First-principles data

formula; symmetry; case; method; remark; result; expt.
Ba2Ag3GaAl4; P-4m2; Mg substituting for Ag (4-fold site), 16.7% Mg; HSE06; -; average DOS within approximately ±0.4 eV of the Fermi level 0.472 states/eV per atom; -
Ti3Ni intermetallic; Cmcm, no. 63; (001)-oriented surface, 4.1 Å film; PBEsol; -; WF 4.01 eV; -
Rh2AgZn3; Cmmm; neutral Ag vacancy, 24-atom cell, from the pure elements; WC; doubtful: it includes the strain energy of another functional's geometry; energy of formation 0.82 eV; -
Ag5Cu3; I4mm; (100) surface, 9.9 Å film; r2SCAN; -; "mean nearest-neighbour distance 2.615 Å; slab thickness between the outermost nuclei 8.086 Å; shortest interatomic distance 2.429 Å"; -
Ti4Ta3NbTe4 (titanium tantalum niobium telluride); I4mm, no. 107; -; MACE-MPA-0 (machine-learned potential); doubtful: it includes the strain energy of another functional's geometry; E_f -0.44 eV/atom; -
cubic Hf3N4; I-43d; Pt substituting for Hf, 1 in 12; r2SCAN; doubtful; energy of substitution 7.63 eV; -
Rb2Pd3S4 (rubidium palladium sulfide); Fddd, no. 70; -; r2SCAN; -; "a 6.157 Å; b lattice parameter 10.80 Å; length of lattice vector c 27.02 Å; volumetric mass density 4.571 g/cc; mean nearest-neighbour distance 2.619 Å; shortest interatomic distance 2.351 Å"; -
NbRuNiAl intermetallic; F-43m, no. 216; (110)-oriented surface, 10.7 Å film; BLYP; -; calculated electronic band gap 0.00 eV; -
Pd5Au2Ag intermetallic; Pbam, no. 55; neutral V_Pd (site 2 of 3), 32-atom cell; WC; -; average DOS within approximately ±0.4 eV of the Fermi level 1.110 states/eV per atom; -
V5B2P; I4/mcm, no. 140; -; N12; -; average DOS within approximately ±0.4 eV of the Fermi level 0.407 states/eV per atom; -
Yb2MnSe4 (ytterbium manganese selenide); I4_1/amd, no. 141; Cr_Mn, 1 in 4; r2SCAN; doubtful; energy of substitution 1.27 eV; -
Sn3Ge5 (tin germanide); P-43m, no. 215; -; r2SCAN; -; "a 6.020 Å; volumetric mass density 5.475 g/cc; mean nearest-neighbour distance 2.559 Å; average distance d_avg from Ge to the 4 nearest atoms 2.588 Å"; -
Mn2Ag2AlS6 (manganese silver aluminum sulfide); C2/m, no. 12; (010)-oriented surface, 5.1 Å film; PBEsol; -; "average DOS within approximately ±0.2 eV of the Fermi level 0.429 states/eV per atom; spin polarization around the Fermi energy -16.48 %; maximum local spin moment 2.952 Bohr magnetons"; -
RbCrVCl6 (rubidium chromium vanadium chloride); P312, no. 149; (11-20)-oriented surface, 9.3 Å film; r2SCAN; -; maximum local spin moment 3.150 Bohr magnetons; -
ScTaO4; Pmn21; (100) surface, 5.9 Å film; HSE06; -; ionization energy 7.95 eV; -
Fe2PtAl3 intermetallic; P4/mmm, no. 123; (110)-oriented surface, 8.2 Å film; r2SCAN; -; net magnetization 0.64 μB/atom; -
Zn3Cd2S2Se3(11-20) surface; R3m, no. 160; 6.0 Å film; PBEsol; -; electron affinity χ 3.93 eV; -
orthorhombic perovskite yttrium scandate; -; -; DD-RSH-CAM; -; "calculated maximum bandgap in the neighbourhood of the Fermi energy 7.906 eV; calculated HOMO-LUMO gap 7.906 eV"; YScO3 (amorphous): band gap = 6.0 eV (film)
CaMg5La4 intermetallic; P4/mmm, no. 123; (101)-oriented surface, 15.4 Å film; HSE06; doubtful: it includes the strain energy of another functional's geometry; surface energy σ 0.85 J/m²; -
BaTiF6; -; (11-20) film, about 7 Å thick, with H for the outermost F; HSE06; -; calculated electronic band gap 4.35 eV; -
SbAsTe3; Pnma, no. 62; two-dimensional structure, 3 layers; HSE06+D3; -; calculated min. direct gap 1.055 eV; -
palladium tetrafluoride (PdF4); Cmce, no. 64; two-dimensional structure, 3 layers; rVV10; -; WF 9.41 eV; -
Co6NiAgCu4; Cm; -; PBEsol; -; E_f 0.19 eV/atom; -
Ta4W3Mo4 intermetallic; C2/m, no. 12; neutral Ta_Mo (next to 3 Mo, 2 Ta and 3 W), 44-atom cell, from the pure elements; PET-OMat-S (machine-learned potential); -; energy of formation -0.09 eV; -